Calculated properties

Task: estimate the GGA-PBEsol result for Mo substituting for Cu at the Σ5 (310)[001] symmetric tilt grain boundary in fcc Cu (one Mo atom per 0.20 nm² of boundary, pulled along its normal at 0 K with the lateral lattice held, 40-site bicrystal 3.6 Å across at its narrowest with boundaries 12 Å apart, strain counted from the clean bicrystal's length, tension positive).
Answer: normal stress σ_n (ε = 18%) 21.8 GPa, normal stress σ_n (ε = 21%) 22.9 GPa and normal stress σ_n (ε = 22.5%) 23.4 GPa

Q: What does GGA-PBEsol give for Ga on Ag sites at the Σ9 (221)[1-10] STGB in fcc Ag (0.51 nm² of GB area per Ga atom, stretched perpendicular to the GB plane at 0 K, in-plane lattice parameters fixed, bicrystal of 80 sites, 5.8 Å minimum width, GBs 14 Å apart, strain measured from the undoped bicrystal length, tension taken as positive) (remark: a rearranged structure's, as it has already given way in part)?
A: The normal stress σ_n (ε = 12%) is 8.3 GPa, the normal stress σ_n (ε = 15%) is 8.8 GPa and the normal stress σ_n (ε = 15.75%) is 9.1 GPa.

Task: estimate the RPBE result for the (11-22)[1-100] symmetric tilt boundary in hexagonal close-packed Ru (tension along z (GB normal) at 0 K, ε_xx = ε_yy = 0, 44-site bicrystal, min. width 4.7 Å, inter-GB distance 13 Å, ENCUT = 450 eV, ε_zz referred to the pure bicrystal length, σ_zz > 0 for tension).
Answer: normal stress σ_n (ε = 0%) -0.1 GPa, normal stress σ_n (ε = 3%) 13.7 GPa, normal stress σ_n (ε = 6%) 24.0 GPa, normal stress σ_n (ε = 9%) 31.4 GPa and normal stress σ_n (ε = 12%) 33.1 GPa